{"formula": "surface step Ir(acac)3* → Ir(CH3C(O)CC(CH3)O)(acac)2* + H* on a slab of Ir(211) carrying 1.1 preadsorbed acetylacetonate per nm²", "case": "1.82 nm² cell, acac: acetylacetonate", "xc": "rev-vdW-DF2", "remark": "this method missed its lab check on clean surfaces' barriers", "forward activation barrier from the adsorbed reactant [eV]": 0.97, "change in transition-state energy from the clean surface, with both energies relative to the gas [eV]": 0.90}
{"formula": "reaction MoO2(acac)2* → MoO2(CH3C(O)CHC(CH2)O)(acac)* + H* on Mo(321) precovered with 1.2 acac per nm²", "case": "1.67 nm² cell, acac: acetylacetonate", "xc": "rev-vdW-DF2", "remark": "this method missed its lab check on clean surfaces' barriers", "forward activation barrier from the adsorbed reactant [eV]": 0.94, "saddle-point energy with respect to the gaseous reactant [eV]": -5.24}
{"formula": "reaction Rh(C2H4)2(Cp)* → Rh(C2H4)(Cp)* + C2H4* on Rh(211) precovered with 11.2 H per nm²", "case": "cell cross-section 1.78 nm^2", "xc": "r2SCAN+rVV10//rev-vdW-DF2", "remark": "the same calculation in rev-vdW-DF2 missed its lab check on clean surfaces' barriers; an adsorbate's ring lies on the surface, and has nearly left its metal; an adsorbed state may be short-lived; the slab's lower magnetic state isn't used; further bonds break past the saddle", "forward activation barrier from the adsorbed reactant [eV]": 0.01}
{"formula": "surface reaction H2(ad) → 2 H(ad) on Ru(0001) with coadsorbed CO (5.9 nm⁻²)", "case": "cell cross-section 1.02 nm^2", "xc": "r2SCAN+rVV10//rev-vdW-DF2", "remark": "the same calculation in rev-vdW-DF2 missed its lab check on clean surfaces' barriers", "forward activation barrier from the adsorbed reactant [eV]": 0.03, "reverse Ea relative to isolated adsorbed products [eV]": 0.75, "saddle-point energy with respect to the gaseous reactant [eV]": -0.59, "change in transition-state energy from the clean surface, with both energies relative to the gas [eV]": 0.08}